DFT results

| crystal | symmetry | method | result |
|---|---|---|---|
| Mg24Ni7CoO32 | Pm-3m | r2SCAN+U | shear modulus 129 GPa; E-modulus 311 GPa |
| In8As8OS31 | P1 | HSEsol | magnetic moment 0.0 μB/atom |